Calculated properties

According to r²SCAN+rVV10, Th₂SrO₂N₂ (space group R3̄m, #166) has a crystallographic density D_x of 8.81 g/cm3, a ΔE vs. competing phases of 46 meV per atom and a cohesive energy E_c of 6.96 eV atom⁻¹.
At the HSE06 level, HfBaCl₆ (space group F4̄3m, #216) shows a theoretical smallest direct gap of 5.05 eV.